First-principles data

[optB86b-vdW] a bilayer of boron phosphide on MoSSe (Se-Mo-S from the bottom) sliding from AbA Bc to AbA Ca stacking, sites lettered from the bottom, anions in capitals, strained to a common lattice (remark: not checked against measurements): lattice constant = 3.218 Å